N on C's site with added H near the interface of nitrided SiO2 on the polar faces of 4H-SiC, 1.4 Å into 4H-SiC from interface 1, Si face (0001) of 4H-SiC against nitrided SiO2
functional: HSE06 hybrid DFT
remark: one site in one model; one charge is only metastable; this method missed its lab check
Fermi level above the 4H-SiC VBM at which charge states 0 and -1 have equal formation energy: 3.18 eV
Fermi level above the 4H-SiC VBM at which charge states -1 and -2 have equal formation energy: 3.67 eV